First-principles data

Crystal, Symmetry, System, Functional, Remark, Formation enthalpy [eV per atom]
Mn4Fe2PbAs, P-4m2, -, DFT (PBEsol), doubtful, 0.15
BaRuN3, Pmc21, -, vdW-DF-C09, doubtful: it includes the strain energy of another functional's geometry, -0.53
WTiSeS3, -, 2D slab, DFT (PBEsol), -, -0.93
MgNbOsAl, F-43m, -, N12, -, -0.31
WV2O6, C2, -, DFT (PBEsol), not the ground state, -2.06
B2Sb4N3P3, P3m1, -, PET-OMat-S (machine-learned potential), doubtful: it includes the strain energy of another functional's geometry, 0.54
TiPbC2, P3m1, -, r²SCAN+rVV10, -, 0.56
Ba4PbSeI2, P2/m, -, MS1, doubtful: it includes the strain energy of another functional's geometry, -1.57